Computed values

When the reaction Si-O + HF → Si-F + H-O of one molecule with one Si-O bond in CaMgSi2O6 in non-crystalline form (single site chosen for a low-energy product: bond length 1.91 Å, Si under attack bound to 5 O, departing O bound to 2 Si and 1 Mg with angles of 93° and 138° to that bond) is calculated with rev-vdW-DF2 on r2SCAN+rVV10 geometries (remark: the same calculation in r2SCAN+rVV10 missed its lab check on reaction energies; a learned potential made the glass; other bonds change too; the search is unsure in glasses with a metal; the molecule splits at another bond first), the E(product) − E(empty glass) − E(free molecule) is -1.16 eV.

When the reaction O-H* + O-SiH(NMe2)2* → (O)2SiH(NMe2)* + HNMe2 (later ligand exchange; following O-H* + SiH(NMe2)3 → O-SiH(NMe2)2* + HNMe2; the grafted Si is bonded to one O of the surface) on hydroxylated α-Al2O3(0001) with 15.3 bridging OH/nm² (A = 1.37 nm² per surface cell) is calculated with r2SCAN+rVV10 (remark: not checked against measurements), the overall reaction energy to separated products, best site found is 0.18 eV.